Calculated properties

At the HSE06 on r²SCAN geometries level, a Ga atom (bonded to 4 O at 1.84 to 1.87 Å) (the lower in coupling of 2 such) in low-density a-InGaZnO4 (ρ = 5.53 g/cm³) (defect-free, quenched sample 4) (remark: such values missed their lab check; a learned potential made the glass) shows a quadrupole interaction constant C_Q of the ⁷¹Ga nucleus of -12.1 MHz.
At the LAK on r²SCAN geometries level, a Ga atom (bonded to 5 O; 2.68 Å from the defect) at an O vacancy (charge 0; the missing O was bonded to 1 In and 2 Ga; nearest metals Ga at 2.0 Å, In at 2.0 Å, Ga at 2.7 Å, Ga at 3.2 Å and In at 3.5 Å) in amorphous indium gallium oxide with an atomic In:Ga ratio of 3:1 (remark: such values missed their lab check; a learned potential made the glass) shows a quadrupole interaction constant C_Q of the ⁷¹Ga nucleus of 34.4 MHz.
According to DFT-r2SCAN, a Ga atom (bonded to 5 O; to 4 O without the defect; 2.32 Å from the defect) at interstitial H (charge +1; as a hydroxyl; nearest metals Ga at 2.3 Å, Ga at 2.3 Å, Ga at 2.8 Å, Ga at 2.8 Å and Ga at 3.2 Å) in amorphous-phase Ga2O3 (remark: such values missed their lab check; a learned potential made the glass) has a quadrupole interaction constant C_Q of the ⁷¹Ga nucleus of -22.1 MHz and a quadrupolar asymmetry parameter η_Q of 0.57.
At the LAK on r²SCAN geometries level, a Ga atom (bonded to 4 O; 3.64 Å from the defect) at interstitial H (charge +1; as a hydroxyl; nearest metals Ga at 2.5 Å, Zn at 2.6 Å, Zn at 2.6 Å, Zn at 2.7 Å and Zn at 2.7 Å) in amorphous multicomponent oxide with In, Ga and Zn cations in a mole ratio of 1:3:2 (remark: such values missed their lab check; a learned potential made the glass) shows a quadrupole interaction constant C_Q of the ⁷¹Ga nucleus of 12.5 MHz.